{"compound": "electron-induced dipolar dissociation (DD) of an isolated GeCl molecule into Ge⁺ and Cl⁻", "method": "CCSD(T)//ωB97X-D3(BJ)", "remark": "not checked against measurements", "thermochemical threshold at 0 K [eV]": 8.24}
{"compound": "amorphous Si3N4 with 4.3 NH2 and 4.3 NH per nm²", "system": "reaction Mo(CO)6 → MoC6O6(NH2)* (in which the surface's Si-N bond parts, with what it took from the surface in brackets) at a full inhibitor layer of benzenethiol (bound by PhSH + NH2* → C6H5S* + NH3; 3.4 per nm²), less one molecule per cell,, 1.16 nm² cell", "method": "ωB97M-V//r2SCAN+rVV10", "remark": "not checked against measurements; its edge-sharing tetrahedra may be unusually reactive; one patch of a glass that a learned potential made; the slab has a lower form", "transition-state energy relative to the separated reactants [eV]": 1.29, "energy barrier with respect to the adsorbed state [eV]": 1.81, "inhibitor-induced shift in transition-state energy (inhibited minus uninhibited surface, each at its best site) [eV]": 0.12, "energy of the adsorbed products relative to the separated reactants [eV]": -0.16}
{"compound": "zinc-blende GeSi", "space_group": "F-43m", "system": "Se on Ge's site, ordered model, charge +2, no free-carrier scattering, 1e20 defects/cm³", "method": "r2SCAN + T-matrix and Boltzmann transport", "remark": "this method missed its lab check on dopants that give free carriers; the real, disordered material conducts heat much less well", "lattice thermal conductivity (LTC) at T = 200 K [W/m-K]": 136, "lattice thermal conductivity (LTC) at T = 400 K [W/m-K]": 74.2, "lattice thermal conductivity (LTC) at T = 600 K [W/m-K]": 51.0}
{"compound": "SiHN(CH3)2* on Si-terminated C54-TiSi2(111)", "method": "RPBE//rev-vdW-DF2", "remark": "the same calculation in rev-vdW-DF2 missed its lab check", "formation energy (gas-phase reference states: CH4, NH3, SiH4, H2) [eV]": 1.88}
{"compound": "pair of neutral Na and Tl atoms in vacuum", "system": "lowest electronic state found, relative to the separate atoms", "method": "scalar-relativistic r2SCAN", "remark": "not checked against measurements; lacks spin-orbit coupling, which matters here", "two-body interaction energy at 0.9 Å separation [eV]": 181.4, "two-body interaction energy at 1 Å separation [eV]": 118.2, "two-body interaction energy at 1.1 Å separation [eV]": 76.52, "two-body interaction energy at 1.2 Å separation [eV]": 49.96, "two-body interaction energy at 1.3 Å separation [eV]": 33.08, "two-body interaction energy at 1.4 Å separation [eV]": 22.25}
{"compound": "amorphous In-Ga-Zn oxide (In:Ga:Zn = 1:3:6)", "system": "O atom (bonded to 2 Ga and 1 Zn; 3.77 Å from the defect) at interstitial H (charge -1; as a hydroxyl; nearest metals Zn at 2.4 Å, Zn at 2.4 Å, Zn at 2.6 Å, Ga at 2.7 Å and Ga at 2.8 Å)", "method": "HSE06 on r2SCAN geometries", "remark": "such values missed their lab check; a learned potential made the glass; metals trap two of the electrons, and in HSE06 such forms are almost never as stable as charge +1; includes a lasting rearrangement of the glass", "¹⁷O quadrupolar coupling constant C_Q [MHz]": 4.51}
{"compound": "a free-standing (111) film of 2 cation layers cut from monoclinic (P21/c) HfO2", "system": "with 4 H2O taken up on each face per 49 Å² cell", "method": "LDA on r2SCAN+rVV10 geometries", "remark": "not checked against measurements", "energy with respect to the bulk monoclinic (P21/c) phase and isolated H2O at 0 K [meV per cation]": -411.3}
{"compound": "Ge-doped polar orthorhombic Hf0.5Zr0.5O2 (Pca2₁) with Ge on 6.25% of cation sites", "system": "(111) film at 0% biaxial strain, one quasi-random Hf15Zr15Ge2O64 cell", "method": "r2SCAN+rVV10", "volume/cation [Å3]": 33.39, "avg. polar displacement of anions vs. ideal fluorite lattice sites [angstrom]": 0.242, "σ_∥ (mean in-plane stress, tensile positive) [GPa]": -0.5}